Calculated properties

According to MACE-MPA-0 (machine-learned potential), a neutral missing O atom (v<sub>O</sub>) (next to 2 Mg) in MgAc<sub>2</sub>O<sub>4</sub> [#139] (35 atoms per supercell, pure elements as reference) has a ΔE<sub>f</sub> of 6.30 eV.

At the DFT-r2SCAN level, a Sb-for-S substitution (Sb<sub>S</sub>) (site 1 of 2) in a sheet of ZrTiSnS<sub>6</sub> (1 out of 24) shows a calculated maximum bandgap in the neighbourhood of the Fermi energy of 0.461 eV and a calculated gap between the highest occupied and lowest unoccupied levels of 0.000 eV.